DFT results

zinc-blende SiGe (F-43m), Pd on Si's site, an ordered alloy, charge +1, spin 1/2, about C3v symmetry, nucleus: Ge with 4 Si at 2.40 Å, 3.86 Å from the atom with the most spin, mean of 3 alike
functional: HSE06 hybrid DFT
remark: sensitive to the k-mesh; the isotropic part lacks core polarization
principal HFCC A(⁷³Ge), smallest in magnitude: -6.23 MHz
⁷³Ge A-tensor principal component (second largest in magnitude): -6.46 MHz
⁷³Ge principal hyperfine coupling constant (largest in magnitude): -12.2 MHz